Calculations on TaMoPt2 intermetallic [Pmmm] with MS1 yield a density of states N(E) averaged over approximately EF ± 0.2 eV of 0.705 states/eV per atom and an average Fermi velocity of 3.828 10⁵ m/s.
Calculations on the iron cobalt germanide Fe3Co4Ge2 [P-3m1] with r2SCAN yield a density of states N(E) averaged over approximately EF ± 0.2 eV of 0.433 states/eV per atom, a spin polarization near the Fermi level of -28.53 %, a modulus of rigidity (Hill average) of 95.60 GPa, an E_VRH of 245.4 GPa, an elastic constant C11 of 346.6 GPa and an elastic constant C12 of 126.7 GPa.
Calculations on BaCaGeBi [Pmmm] with PBEsol yield a density of states N(E) averaged over approximately EF ± 0.2 eV of 0.493 states/eV per atom, an average Fermi velocity of 7.269 10⁵ m/s, a modulus of rigidity (Hill average) of 21.10 GPa, an E_VRH of 53.29 GPa, a Poisson's ratio (Hill) of 0.263 and a longitudinal wave velocity of the polycrystalline aggregate of 3.221 km s⁻¹.
With LDA, we obtain for V3W5 intermetallic [Im-3m] a density of states N(E) averaged over approximately EF ± 0.2 eV of 0.498 states/eV per atom.
Calculations on Cd2GeSiBi4 [I-4] with r2SCAN yield a density of states N(E) averaged over approximately EF ± 0.2 eV of 0.049 states/eV per atom.
Calculations on the chromium silicide Cr3Si [Fm-3m] (constrained to the Co3Si lattice) with r2SCAN+rVV10 (remark: doubtful) yield a density of states N(E) averaged over approximately EF ± 0.2 eV of 0.383 states/eV per atom, an average Fermi velocity of 3.461 10⁵ m/s, a spin polarization near the Fermi level of -86.51 % and a largest atomic spin magnetic moment of 1.684 Bohr magnetons.
Calculations on AuAg3 intermetallic [I4/mmm] (under biaxial strain of -2% in the (001) plane) with PBEsol yield a density of states N(E) averaged over approximately EF ± 0.2 eV of 0.255 states/eV per atom, an average Fermi velocity of 13.06 10⁵ m/s, an elastic strain energy of 5.300 meV atom⁻¹ and an average in-plane stress (tensile positive) of -2.445 GPa.
With OFR2, we obtain for Y2In2S [R-3m] (+2% biaxial strain in the (0001) plane, other dimensions held) a density of states N(E) averaged over approximately EF ± 0.2 eV of 0.636 states/eV per atom.